Computed values

amorphous indium gallium zinc oxide with an atomic ratio of In:Ga:Zn = 3:1:2, O atom (of those within 4 Å) whose 1s level changes most at an O vacancy (charge 0) | LAK with a full core hole on r2SCAN geometries (remark: such values missed their lab check; a learned potential made the glass; some sites may ionize in a larger cell; some sites include a lasting rearrangement of the glass) | max E_centroid across 14 sites for O K-edge XAS (528–548 eV, 1 eV broadening, calibrated on the measured ZnO peak) 538.98 eV | site-to-site scatter of the normalized first moment of the O K-edge absorption spectrum (1σ, 14 sites) 0.24 eV | E_onset(defect) − E_onset(defect-free) for the O K edge of the same atom, averaged over 14 sites -0.24 eV | shift in the O K-edge onset energy relative to the same atom in the defect-free structure, lowest value among 14 sites -0.73 eV | shift in the O K-edge onset energy relative to the same atom in the defect-free structure, highest value among 14 sites 0.06 eV | 1σ dispersion of the change in onset position of the oxygen K absorption edge over 14 sites 0.23 eV